First-principles data

[PBEsol] Ta2NbAsP2, (010) film, about 15 Å thick ({10-10} on the underlying hexagonal axes), with Mo for the outermost Ta: D(E) averaged from about 0.2 eV below to about 0.2 eV above E_F = 0.464 states/eV per atom
[r2SCAN+SOC] Hf2PdH2 (space group I4/mmm), (101) surface, 9.2 Å film: D(E) averaged from about 0.2 eV below to about 0.2 eV above E_F = 0.596 states/eV per atom
[r²SCAN] monoclinic Sc₃Te₂Se₂ (space group #12): D(E) averaged from about 0.2 eV below to about 0.2 eV above E_F = 0.340 states/eV per atom
[LDA] AgCu5Zn4 (space group P4/mmm), (101) surface, 11.4 Å film (remark: doubtful: the k-mesh, or the interpolation on it, may be too coarse): D(E) averaged from about 0.2 eV below to about 0.2 eV above E_F = 0.254 states/eV per atom
[PBEsol] Y5Cu4Al (space group P4/mmm), (110) surface, 4.9 Å film: D(E) averaged from about 0.2 eV below to about 0.2 eV above E_F = 1.230 states/eV per atom
[r²SCAN] tetragonal intermetallic Ti₈Ta (space group #139), (100) slab, 8.7 Å film: D(E) averaged from about 0.2 eV below to about 0.2 eV above E_F = 1.373 states/eV per atom
[LDA] tetragonal In₂AsSb (space group #129) (remark: doubtful): D(E) averaged from about 0.2 eV below to about 0.2 eV above E_F = 0.346 states/eV per atom
[BEEF-vdW] Ta5Nb4Pt, (110) film, about 9 Å thick ({110} on the underlying cubic axes): D(E) averaged from about 0.2 eV below to about 0.2 eV above E_F = 1.053 states/eV per atom
[HISS+SOC] SrRh2Ga2 (space group I4/mmm), (100) surface, 8.6 Å film: D(E) averaged from about 0.2 eV below to about 0.2 eV above E_F = 0.223 states/eV per atom
[HSEsol] Sc4AgZn5 (space group P4/mmm): D(E) averaged from about 0.2 eV below to about 0.2 eV above E_F = 0.435 states/eV per atom
[r2SCAN-L] monoclinic Pt₂BaAsSb (space group #11), (010) slab, 9.3 Å film (remark: doubtful: the cells may differ in a second way, such as a distortion that only some of them made, so their differences needn't come from the stated change): D(E) averaged from about 0.2 eV below to about 0.2 eV above E_F = 0.452 states/eV per atom
[r²SCAN] trigonal Zr₃MoAl₂N₂ (zirconium molybdenum aluminum nitride) (space group #156): D(E) averaged from about 0.2 eV below to about 0.2 eV above E_F = 0.373 states/eV per atom
[PBEsol] monoclinic Sc₆Sb₅Se (space group #12), (010) slab, 18.3 Å film: D(E) averaged from about 0.2 eV below to about 0.2 eV above E_F = 0.402 states/eV per atom
[r²SCAN] Sr5Mg (space group P-62m): D(E) averaged from about 0.2 eV below to about 0.2 eV above E_F = 0.989 states/eV per atom
[rVV10] hcp elemental tin, (112̄0) slab, 10.1 Å film (remark: doubtful): D(E) averaged from about 0.2 eV below to about 0.2 eV above E_F = 0.589 states/eV per atom
[r²SCAN] orthorhombic IrGe₄ (iridium germanide) (space group #68), (001) slab, 8.5 Å film: D(E) averaged from about 0.2 eV below to about 0.2 eV above E_F = 0.455 states/eV per atom
[BEEF-vdW] Sc4ZrN4 (space group I4/m), (101) surface, 11.4 Å film: D(E) averaged from about 0.2 eV below to about 0.2 eV above E_F = 0.431 states/eV per atom
[N12-SX] ScAs, (001) film, about 14 Å thick, with Lu for the outermost Sc: D(E) averaged from about 0.2 eV below to about 0.2 eV above E_F = 0.083 states/eV per atom
[N12] orthorhombic intermetallic Pt₂Cu (space group #62), (001) slab, 16.2 Å film: D(E) averaged from about 0.2 eV below to about 0.2 eV above E_F = 0.895 states/eV per atom
[HSE06] orthorhombic V₃C (vanadium carbide) (space group #62), (010) slab, 9.8 Å film: D(E) averaged from about 0.2 eV below to about 0.2 eV above E_F = 0.470 states/eV per atom
[HSE06] trigonal intermetallic La₆Ag₂Zn (space group #164), (112̄0) slab, 10.9 Å film: D(E) averaged from about 0.2 eV below to about 0.2 eV above E_F = 0.899 states/eV per atom
[LDA] Hf2ZrNbN4 (space group R-3m), (11-20) surface, 7.9 Å film: D(E) averaged from about 0.2 eV below to about 0.2 eV above E_F = 0.489 states/eV per atom
[HSE06] tetragonal intermetallic Ti₅Rh₄Pt (space group #123), (101) slab, 11.4 Å film: D(E) averaged from about 0.2 eV below to about 0.2 eV above E_F = 0.438 states/eV per atom
[mBEEF] orthorhombic ScAlGe (scandium aluminum germanide) (space group #63), (100) slab, 7.9 Å film: D(E) averaged from about 0.2 eV below to about 0.2 eV above E_F = 0.424 states/eV per atom